Simulation summary

DFT (r2SCAN) gives the 17 O atoms (those within 4 Å of the defect) at an O vacancy with one H 2.5 Å away (charge -1; as H on metal; the missing O was bonded to 2 In and 2 Zn; the metals nearest to the vacant site are In at 1.6 Å, In at 1.9 Å, In at 2.5 Å, Zn at 2.5 Å and Zn at 2.8 Å) in a-InGaZnO (In:Ga:Zn = 5:1:6) (remark: not checked against measurements; a learned potential made the glass; it may ionize in a larger cell; metals trap two of the electrons, and in HSE06 such forms are almost never as stable as charge +1; includes a lasting rearrangement of the glass; without the cell's charged background, about 0.2 eV higher per unit of positive charge) an average O 1s XPS binding-energy shift (initial-state approximation, referenced to the same atoms without the defect) of -0.02 eV. DFT (r2SCAN) gives the 14 O atoms (those within 4 Å of the defect) at an O vacancy (charge 0; the missing O was bonded to 1 In and 2 Ga; nearest metals Ga at 1.6 Å, Ga at 2.1 Å, In at 2.2 Å, Ga at 3.0 Å and Ga at 3.3 Å) in amorphous In-Ga oxide (In:Ga = 1:5) (remark: not checked against measurements; a learned potential made the glass) an average O 1s XPS binding-energy shift (initial-state approximation, referenced to the same atoms without the defect) of -0.01 eV. DFT (r2SCAN) predicts that the 11 non-hydroxyl O atoms (those within 4 Å of the defect) at interstitial H (charge -1; as a hydroxyl; nearest metals In at 2.5 Å, In at 2.7 Å, In at 2.7 Å, In at 2.7 Å and In at 2.8 Å) in non-crystalline In-Ga oxide of metal composition In:Ga = 2:1 (remark: not checked against measurements; a learned potential made the glass; metals trap two of the electrons, and in HSE06 such forms are almost never as stable as charge +1; includes a lasting rearrangement of the glass; without the cell's charged background, about 0.2 eV higher per unit of positive charge) has an average O 1s XPS binding-energy shift (initial-state approximation, referenced to the same atoms without the defect) of 0.01 eV. DFT (r2SCAN) gives the 12 O atoms (those within 4 Å of the defect) at interstitial H (charge -1; as H on metal; nearest metals In at 1.9 Å, In at 2.2 Å, In at 2.7 Å, In at 2.8 Å and Ga at 2.9 Å) in a-InGaZnO (In:Ga:Zn = 3:2:1) (remark: not checked against measurements; a learned potential made the glass; usually not the lowest form at this charge; without the cell's charged background, about 0.2 eV higher per unit of positive charge) an average O 1s XPS binding-energy shift (initial-state approximation, referenced to the same atoms without the defect) of -0.10 eV. DFT (r2SCAN) predicts that the 10 non-hydroxyl O atoms (those within 4 Å of the defect) at interstitial H (charge -1; as a hydroxyl; nearest metals In at 2.4 Å, In at 2.5 Å, In at 2.6 Å, Zn at 2.6 Å and In at 2.9 Å) in amorphous In-Zn oxide (In:Zn = 2:1) (remark: not checked against measurements; a learned potential made the glass; the structure isn't a minimum in HSE06; it may ionize in a larger cell; metals trap two of the electrons, and in HSE06 such forms are almost never as stable as charge +1; includes a lasting rearrangement of the glass; without the cell's charged background, about 0.2 eV higher per unit of positive charge) has an average O 1s XPS binding-energy shift (initial-state approximation, referenced to the same atoms without the defect) of 0.13 eV. DFT (r2SCAN) gives the 12 non-hydroxyl O atoms (those within 4 Å of the defect) at interstitial H (charge -1; as a hydroxyl; nearest metals Zn at 2.4 Å, Zn at 2.5 Å, Ga at 2.6 Å, Zn at 2.7 Å and Ga at 3.2 Å) in non-crystalline Ga-Zn oxide of metal composition Ga:Zn = 1:2 (remark: not checked against measurements; a learned potential made the glass; the structure isn't a minimum in HSE06; metals trap two of the electrons, and in HSE06 such forms are almost never as stable as charge +1; includes a lasting rearrangement of the glass; without the cell's charged background, about 0.2 eV higher per unit of positive charge) an average O 1s XPS binding-energy shift (initial-state approximation, referenced to the same atoms without the defect) of 0.22 eV. DFT (r2SCAN) predicts that the 14 O atoms (those within 4 Å of the defect) at an O vacancy (charge +2; the missing O was bonded to 3 In and 1 Ga; nearest metals Ga at 2.3 Å, In at 2.3 Å, In at 2.4 Å, In at 2.7 Å and Ga at 2.9 Å) in non-crystalline In-Ga oxide of metal composition In:Ga = 1:2 (remark: not checked against measurements; a learned potential made the glass; without the cell's charged background, about 0.2 eV higher per unit of positive charge) has an average O 1s XPS binding-energy shift (initial-state approximation, referenced to the same atoms without the defect) of -0.01 eV. DFT (r2SCAN) predicts that the 13 O atoms (those within 4 Å of the defect) at an O vacancy (charge 0; the missing O was bonded to 1 In, 1 Ga and 1 Zn; nearest metals Ga at 1.7 Å, Zn at 1.7 Å, In at 2.9 Å, Ga at 3.1 Å and Ga at 3.2 Å) in a-InGaZnO (In:Ga:Zn = 1:2:1) (remark: not checked against measurements; a learned potential made the glass; includes a lasting rearrangement of the glass) has an average O 1s XPS binding-energy shift (initial-state approximation, referenced to the same atoms without the defect) of 0.04 eV. DFT (r2SCAN) predicts that the 11 O atoms (those within 4 Å of the defect) at an O vacancy (charge 0; the missing O was bonded to 2 Ga and 1 Zn; nearest metals Ga at 1.5 Å, Ga at 1.7 Å, Zn at 2.5 Å, Ga at 3.5 Å and Ga at 3.8 Å) in non-crystalline Ga-Zn oxide of metal composition Ga:Zn = 1:1 (remark: not checked against measurements; a learned potential made the glass) has an average O 1s XPS binding-energy shift (initial-state approximation, referenced to the same atoms without the defect) of 0.03 eV. DFT (r2SCAN) gives the 11 O atoms (those within 4 Å of the defect) at an O vacancy (charge +2; the missing O was bonded to 1 In, 1 Ga and 2 Zn; nearest metals Ga at 2.2 Å, Zn at 2.2 Å, Zn at 2.3 Å, In at 2.5 Å and Zn at 2.9 Å) in a-InGaZnO (In:Ga:Zn = 1:3:6) (remark: not checked against measurements; a learned potential made the glass; without the cell's charged background, about 0.2 eV higher per unit of positive charge) an average O 1s XPS binding-energy shift (initial-state approximation, referenced to the same atoms without the defect) of 0.29 eV. DFT (r2SCAN) predicts that the 11 O atoms (those within 4 Å of the defect) at an O vacancy holding one H (charge +1; as H on metal; the missing O was bonded to 2 In and 2 Zn; nearest metals Zn at 1.9 Å, In at 2.0 Å, Zn at 2.3 Å, In at 2.4 Å and Ga at 3.4 Å) in amorphous phase of InGaZnO₄ (3 K/ps quench) (remark: not checked against measurements; a learned potential made the glass; without the cell's charged background, about 0.2 eV higher per unit of positive charge) has an average O 1s XPS binding-energy shift (initial-state approximation, referenced to the same atoms without the defect) of 0.21 eV. DFT (r2SCAN) predicts that the 17 O atoms (those within 4 Å of the defect) at an O vacancy with one H 3.4 Å away (charge -1; as H on metal; the missing O was bonded to 2 In, 1 Ga and 1 Zn; the metals nearest to the vacant site are In at 1.9 Å, In at 1.9 Å, In at 2.5 Å, Zn at 2.5 Å and Ga at 3.3 Å) in a-InGaZnO (In:Ga:Zn = 3:1:1) (remark: not checked against measurements; a learned potential made the glass; metals trap two of the electrons, and in HSE06 such forms are almost never as stable as charge +1; without the cell's charged background, about 0.2 eV higher per unit of positive charge) has an average O 1s XPS binding-energy shift (initial-state approximation, referenced to the same atoms without the defect) of -0.08 eV. DFT (r2SCAN) gives the 12 O atoms (those within 4 Å of the defect) at an O vacancy (charge +2; the missing O was bonded to 3 Ga; nearest metals Ga at 2.2 Å, Ga at 2.3 Å, Ga at 2.4 Å, Ga at 2.9 Å and Ga at 3.3 Å) in amorphous Ga-Zn oxide (Ga:Zn = 5:1) (remark: not checked against measurements; a learned potential made the glass; without the cell's charged background, about 0.2 eV higher per unit of positive charge) an average O 1s XPS binding-energy shift (initial-state approximation, referenced to the same atoms without the defect) of 0.43 eV. DFT (r2SCAN) predicts that the 12 O atoms (those within 4 Å of the defect) at interstitial H (charge -1; as H on metal; nearest metals Ga at 1.7 Å, Zn at 1.9 Å, Ga at 2.5 Å, Ga at 2.6 Å and Ga at 3.2 Å) in amorphous In-Ga-Zn oxide (In:Ga:Zn = 1:4:1) (remark: not checked against measurements; a learned potential made the glass; usually not the lowest form at this charge; without the cell's charged background, about 0.2 eV higher per unit of positive charge) has an average O 1s XPS binding-energy shift (initial-state approximation, referenced to the same atoms without the defect) of -0.15 eV. DFT (r2SCAN) gives the 14 non-hydroxyl O atoms (those within 4 Å of the defect) at interstitial H (charge +1; as a hydroxyl; nearest metals Ga at 2.4 Å, In at 2.6 Å, In at 2.6 Å, In at 2.7 Å and In at 2.9 Å) in amorphous In-Ga oxide (In:Ga = 1:1) (remark: not checked against measurements; a learned potential made the glass; without the cell's charged background, about 0.2 eV higher per unit of positive charge) an average O 1s XPS binding-energy shift (initial-state approximation, referenced to the same atoms without the defect) of 0.20 eV. DFT (r2SCAN) predicts that the 12 non-hydroxyl O atoms (those within 4 Å of the defect) at interstitial H (charge +1; as a hydroxyl; nearest metals Ga at 2.2 Å, In at 2.6 Å, In at 3.0 Å, Ga at 3.1 Å and In at 3.2 Å) in non-crystalline In-Ga oxide of metal composition In:Ga = 3:1 (remark: not checked against measurements; a learned potential made the glass; without the cell's charged background, about 0.2 eV higher per unit of positive charge) has an average O 1s XPS binding-energy shift (initial-state approximation, referenced to the same atoms without the defect) of 0.13 eV. DFT (r2SCAN) predicts that the 13 O atoms (those within 4 Å of the defect) at an O vacancy (charge 0; the missing O was bonded to 4 Ga; nearest metals Ga at 1.2 Å, Ga at 1.7 Å, Ga at 2.2 Å, Ga at 2.5 Å and Ga at 3.5 Å) in amorphous Ga₂O₃ (remark: not checked against measurements; a learned potential made the glass) has an average O 1s XPS binding-energy shift (initial-state approximation, referenced to the same atoms without the defect) of 0.09 eV. DFT (r2SCAN) predicts that the 12 O atoms (those within 4 Å of the defect) at an O vacancy (charge +2; the missing O was bonded to 3 In and 1 Zn; nearest metals In at 2.3 Å, In at 2.3 Å, In at 2.4 Å, Zn at 2.8 Å and Zn at 3.3 Å) in a-InGaZnO (In:Ga:Zn = 2:1:3) (remark: not checked against measurements; a learned potential made the glass; without the cell's charged background, about 0.2 eV higher per unit of positive charge) has an average O 1s XPS binding-energy shift (initial-state approximation, referenced to the same atoms without the defect) of 0.14 eV. DFT (r2SCAN) gives the 11 non-hydroxyl O atoms (those within 4 Å of the defect) at interstitial H (charge +1; as a hydroxyl; nearest metals In at 2.4 Å, In at 2.6 Å, Zn at 2.8 Å, In at 2.8 Å and In at 2.8 Å) in amorphous In-Zn oxide (In:Zn = 5:1) (remark: not checked against measurements; a learned potential made the glass; without the cell's charged background, about 0.2 eV higher per unit of positive charge) an average O 1s XPS binding-energy shift (initial-state approximation, referenced to the same atoms without the defect) of 0.17 eV. DFT (r2SCAN) gives the 12 O atoms (those within 4 Å of the defect) at interstitial H (charge -1; as H on metal; nearest metals Zn at 1.9 Å, Ga at 2.0 Å, In at 2.1 Å, In at 3.1 Å and In at 3.1 Å) in a-InGaZnO (In:Ga:Zn = 10:1:1) (remark: not checked against measurements; a learned potential made the glass; usually not the lowest form at this charge; without the cell's charged background, about 0.2 eV higher per unit of positive charge) an average O 1s XPS binding-energy shift (initial-state approximation, referenced to the same atoms without the defect) of -0.10 eV. DFT (r2SCAN) predicts that the 12 non-hydroxyl O atoms (those within 4 Å of the defect) at interstitial H (charge +1; as a hydroxyl; nearest metals Zn at 2.3 Å, Zn at 2.4 Å, Ga at 2.4 Å, Ga at 2.5 Å and In at 3.0 Å) in a-InGaZnO (In:Ga:Zn = 2:3:1) (remark: not checked against measurements; a learned potential made the glass; without the cell's charged background, about 0.2 eV higher per unit of positive charge) has an average O 1s XPS binding-energy shift (initial-state approximation, referenced to the same atoms without the defect) of 0.05 eV.